Computed values

formula	space group	case	functional	hole effective mass m$_h$* harmonically averaged over directions [m0]
C$_{10}$H$_{16}$N$_2$S$_2$	No. 2	at 1 GPa	rVV10	1.659